Simulation summary

According to r2SCAN meta-GGA, a (110) film of MgMnAu2 (about 9 Å thick, with Cd for the outermost Mg) has a magnetic moment of 1.13 μB/atom.

According to HSE06 hybrid DFT, WMoTiO9 in P4mm, tetragonal has a magnetic moment of 0.17 μB/atom.

At the DFT (PBEsol) level, a (10-11)-cut slab of Ni2PtCo2 (about 9 Å thick, orientation given in the ordered crystal's axes, with manganese in place of the outermost cobalt) shows a magnetic moment of 1.25 μB/atom.

According to r2SCAN meta-GGA, the (0001) surface of Mn2Ga2Si in P-3m1 (5.0 Å film) has a magnetic moment of 1.38 μB/atom.

At the DFT (PBEsol) level, the (110) surface of ScFeIrRh in F-43m (6.5 Å film) shows a magnetic moment of 0.96 μB/atom.

According to r2SCAN meta-GGA, the (10-10) Cu3Ag2Co surface in P-3m1, trigonal (6.9 Å slab) has a magnetic moment of 0.32 μB/atom.

According to DFT (PBEsol), the (010) PdMnTe4 surface in C2/m, monoclinic (6.0 Å slab) has a magnetic moment of 0.63 μB/atom.

At the r2SCAN+D3(BJ)-ATM level, RuLaBa2O6 in Fm-3m, cubic (remark: not the ground state) shows a magnetic moment of 0.30 μB/atom.

At the DFT (PBEsol) level, a (100) film of La3GeN (about 10 Å thick (on the ordered crystal's own axes), with Ce for the outermost La) shows a magnetic moment of 0.19 μB/atom.

At the r2SCAN meta-GGA level, the (110) SnCo2Ti surface in P4/mmm, tetragonal (6.5 Å slab) shows a magnetic moment of 0.35 μB/atom.

According to HSE06 hybrid DFT, the (11-20) ZnMn2C surface in R3m, rhombohedral (4.2 Å slab) has a magnetic moment of 1.55 μB/atom.

At the DFT (PBEsol) level, the (311) Co3Rh surface in Pm-3m, cubic (5.4 Å slab) shows a magnetic moment of 1.60 μB/atom.

According to HSEsol, the (10-10) surface of CrFe3Sb4 in P-3m1 (10.2 Å film) has a magnetic moment of 1.38 μB/atom.

According to DFT-LDA, the (10-10) NiAgK2Br6 surface in R-3, rhombohedral (4.2 Å slab) has a magnetic moment of 0.29 μB/atom.

According to r2SCAN meta-GGA, a (001)-cut slab of Al8RhIr2 (about 11 Å thick, orientation given in the ordered crystal's axes, with titanium in place of the outermost aluminum) has a magnetic moment of 0.21 μB/atom.

At the HSE06 hybrid DFT level, the (11-20) CoW surface in R-3m, rhombohedral (6.7 Å slab) shows a magnetic moment of 0.87 μB/atom.

According to HSE06 hybrid DFT, the (001) MnSe2O5 surface in C2/c, monoclinic (10.2 Å slab) has a magnetic moment of 0.62 μB/atom.

At the r2SCAN meta-GGA level, VCr2Fe6 in Immm (remark: doubtful) shows a magnetic moment of 1.04 μB/atom.

At the MS-B86bl level, the (001) MnTa2 surface in I4/mmm, tetragonal (4.8 Å slab) shows a magnetic moment of 0.22 μB/atom.

According to DFT-LDA, the (010) surface of IrNi5 in Amm2 (3.8 Å film) has a magnetic moment of 0.74 μB/atom.

At the HSE06 hybrid DFT level, Ti2NiFeO6 in R3, rhombohedral shows a magnetic moment of 0.60 μB/atom.

At the DFT-LDA level, the (110) SnRuMn2 surface in F-43m, cubic (8.6 Å slab) (remark: doubtful) shows a magnetic moment of 0.85 μB/atom.

According to DFT-LDA, Al5CoIr4 in P4/mmm, tetragonal has a magnetic moment of 0.00 μB/atom.

According to optB88-vdW, the (110) Cu8Fe surface in I4/mmm, tetragonal (10.7 Å slab) (remark: not the ground state) has a magnetic moment of 0.31 μB/atom.